{"formula": "(100)-oriented Ti3Ge surface", "sg": "I-4, #82", "case": "Ti termination above Ge and Ti", "xc": "r2SCAN", "surface energy per unit area [J/m^2]": 2.02}